PBEsol run on Ba2SrPbTe4 in P2/m, on the lattice of Ba2SrCaTe4 finished: K0 = 38 GPa
SevenNet-l3i5 (machine-learned potential) run on SrMnIn3 in Pm-3m finished: K0 = 25 GPa
PBEsol run on rubidium oxide (Rb₂O) in Pnma finished: K0 = 21 GPa
PBEsol run on CsKOsO4 in I-4 finished: K0 = 16 GPa
r²SCAN run on hafnium iron gold silicide (HfFeAuSi₂) in I4̄m2 finished: K0 = 186 GPa
r²SCAN run on spinel Co₃Se₄ finished: K0 = 115 GPa
rev-vdW-DF2 run on 1T-HfTe₂ in P3̄m1 finished: K0 = 29 GPa
MACE-MPA-0 (machine-learned potential) run on Ti5In4Al in P4/mmm finished: K0 = 100 GPa
PET-OMat-S (machine-learned potential) run on intermetallic CrRePt₆ in P4/mmm finished: K0 = 206 GPa
PET-OMat-S (machine-learned potential) run on intermetallic TaNb₅W₄Al₂ in I4mm finished: K0 = 192 GPa
r²SCAN run on AlGa₃BAs₅ in R3m, on the lattice of Ga3AlBP5 finished: K0 = 130 GPa
r²SCAN run on intermetallic Pd₂AlPb₃ in Fmm2 finished: K0 = 71 GPa